| compound | symmetry | method | largest atomic moment [μB] | magnetisation [T] | size of the spin polarisation at Fermi level [%] | lead of parallel spins over the best other order [meV per magnetic atom] |
|---|---|---|---|---|---|---|
| rhombohedral AlNp6O12 | #148 | DFT (r2SCAN) | 2.95 | 0.91 | 100 | 20 |